DFT results

LiIn2AsSe2 in I-4m2 was studied in r²SCAN, where its high-frequency dielectric constant ε_∞ (r2SCAN) equals 7.18.

Sc3AlO6 in R-3 was studied in r²SCAN, where its high-frequency dielectric constant ε_∞ (r2SCAN) equals 4.01.